First-principles data

We ran r²SCAN on an O atom (bonded to 3 Ga; 2.60 Å from the defect) at interstitial H (charge +1; as a hydroxyl; nearest metals Ga at 2.3 Å, In at 2.6 Å, Ga at 2.7 Å, In at 2.9 Å and In at 2.9 Å) in amorphous ternary oxide containing indium and gallium in a mole ratio of 1 to 5 (remark: not checked against measurements; a learned potential made the glass; without the cell's charged background, about 0.2 eV higher per unit of positive charge; with the core hole its sign may differ) and found that its initial-state chemical shift of the O 1s binding energy from its mean in the defect-free film is -0.24 eV and its initial-state O 1s core-level shift (CLS) from the same atom's binding energy in the pristine structure is 0.11 eV.
We ran r²SCAN on an O atom (bonded to 3 In; 2.55 Å from the defect) at interstitial H (charge -1; as H on metal; nearest metals In at 1.9 Å, In at 2.0 Å, In at 2.9 Å, In at 3.3 Å and In at 3.4 Å) in amorphous In2O3 (remark: not checked against measurements; a learned potential made the glass; the structure isn't a minimum in HSE06; usually not the lowest form at this charge; without the cell's charged background, about 0.2 eV higher per unit of positive charge; with the core hole its sign may differ) and found that its initial-state chemical shift of the O 1s binding energy from its mean in the defect-free film is -0.22 eV and its initial-state O 1s core-level shift (CLS) from the same atom's binding energy in the pristine structure is -0.20 eV.
We ran r²SCAN on an O atom (bonded to 1 In, 1 Ga and 1 Zn; to 1 In, 1 Ga and 2 Zn without the defect; 2.70 Å from the defect) at interstitial H (charge +1; as a hydroxyl; nearest metals Ga at 2.4 Å, Zn at 2.6 Å, In at 2.7 Å, Ga at 3.2 Å and Zn at 3.3 Å) in InGaZnO<sub>4</sub> in a low-density amorphous state at 4.75 g/cm³ (remark: not checked against measurements; a learned potential made the glass; includes a lasting rearrangement of the glass; without the cell's charged background, about 0.2 eV higher per unit of positive charge; with the core hole its sign may differ) and found that its initial-state chemical shift of the O 1s binding energy from its mean in the defect-free film is 0.07 eV and its initial-state O 1s core-level shift (CLS) from the same atom's binding energy in the pristine structure is 0.40 eV.
When an O atom (neighbours Zn at 1.96 Å (which has 4 O), In at 2.11 Å (5 O), In at 2.17 Å (4 O), In at 2.37 Å (6 O); 2.52 Å from the defect) at an O vacancy (charge +2; the missing O was bonded to 4 In; nearest metals In at 2.2 Å, In at 2.3 Å, In at 2.4 Å, In at 2.8 Å and Zn at 3.2 Å) in amorphous ternary oxide containing indium and zinc in a mole ratio of 1 to 1 is calculated with r²SCAN (remark: not checked against measurements; a learned potential made the glass; without the cell's charged background, about 0.2 eV higher per unit of positive charge; with the core hole its sign may differ), the initial-state chemical shift of the O 1s binding energy from its mean in the defect-free film is 1.08 eV and the initial-state O 1s core-level shift (CLS) from the same atom's binding energy in the pristine structure is 0.60 eV.